Computed values

MoNb2S8Ti [Pm, no. 6] by DFT (PBE) => heat of formation -0.89 eV per atom
CN5Ti6 [C2/m, no. 12] by DFT-LDA (remark: doubtful: it includes the strain energy of another functional's geometry) => heat of formation -2.04 eV per atom
Y6Sc4InGaN12 [C2/m] by DFT (PBEsol) => heat of formation -1.54 eV per atom
Li3Cu [Pm-3m] by DFT (PBEsol) => heat of formation 0.06 eV per atom
Ga2SbBi [I-42d] by PBEsol+D3(BJ) (remark: doubtful: it includes the strain energy of another functional's geometry) => heat of formation 0.04 eV per atom
C2HfN4Zr5 [Pm, no. 6] by r2SCAN meta-GGA => heat of formation -1.74 eV per atom
BaBiSr [I4/mmm, no. 139] by DFT-LDA (remark: doubtful: it includes the strain energy of another functional's geometry) => heat of formation -0.87 eV per atom
O8SiTiZr2 [C2/m, no. 12] by r2SCAN meta-GGA (remark: doubtful: it includes the strain energy of another functional's geometry) => heat of formation -3.30 eV per atom